{"compound": "As4HfNi2Pd2Ti2", "space_group": "Pm", "method": "DFT-r2SCAN", "resistivity–mean free path product along the worst axis [×10⁻¹⁶ Ω m²]": 260}
{"compound": "CrNi5Rh2", "space_group": "Pbam", "method": "DFT-r2SCAN", "resistivity–mean free path product along the worst axis [×10⁻¹⁶ Ω m²]": 9.84, "charge-current spin polarization P_j [%]": -27}
{"compound": "Pd5Cu2Zn2", "space_group": "Cm", "method": "DFT-r2SCAN", "resistivity–mean free path product along the worst axis [×10⁻¹⁶ Ω m²]": 18.4}
{"compound": "La5YGa6", "space_group": "Cmmm", "method": "DFT-r2SCAN", "resistivity–mean free path product along the worst axis [×10⁻¹⁶ Ω m²]": 28.8}
{"compound": "Ce4PaS10", "space_group": "I4/m", "method": "DFT-r2SCAN", "resistivity–mean free path product along the worst axis [×10⁻¹⁶ Ω m²]": 168, "charge-current spin polarization P_j [%]": 100}
{"compound": "BiGa2La5", "space_group": "I4/mcm", "method": "DFT-r2SCAN", "resistivity–mean free path product along the worst axis [×10⁻¹⁶ Ω m²]": 47.8, "charge-current spin polarization P_j [%]": 11}
{"compound": "Ba3LaO9Pt2", "space_group": "C2/c", "method": "DFT-r2SCAN", "resistivity–mean free path product along the worst axis [×10⁻¹⁶ Ω m²]": 210, "charge-current spin polarization P_j [%]": -95}
{"compound": "Cu2SbTe", "space_group": "P-6m2", "method": "DFT-r2SCAN", "resistivity–mean free path product along the worst axis [×10⁻¹⁶ Ω m²]": 10.3}